compound, case, functional, remark, result
an N dangling bond (backed by two Si and one Ga) near the interface of Si3N4 on the polar faces of Al0.25Ga0.75N, "1.1 Å into the amorphous Si3N4 from interface 1, the metal face, (0001), of Al0.25Ga0.75N against Si3N4", DFT-HSE06, one site in one model; this method missed its lab check, vertical level above valence band of Al0.25Ga0.75N (charge 0 to -1) 2.73 eV; relaxation energy after the vertical transition (charge 0 to -1) 0.99 eV; vertical level above valence band of Al0.25Ga0.75N (charge -1 to 0) 0.88 eV; relaxation energy after the vertical transition (charge -1 to 0) 0.86 eV; mass-weighted displacement ΔQ between the charge states (0/-1) 1.8 amu^½ Å
near-interface O vacancy in Al2O3/Al0.25Ga0.75N(0001), "depth 3.6 Å in a-Al2O3 from interface 1 with the Ga face (0001) of Al0.25Ga0.75N, site with 3 Al neighbours", DFT-HSE06, one site in one model; a metastable level; includes a wider rearrangement of the stack; not converged with the cell's size; this method missed its lab check; includes rebonding, vertical level above valence band of Al0.25Ga0.75N (charge 0 to +1) 1.25 eV; relaxation energy after the vertical transition (charge 0 to +1) 1.77 eV; mass-weighted displacement ΔQ between the charge states (+1/0) 11.4 amu^½ Å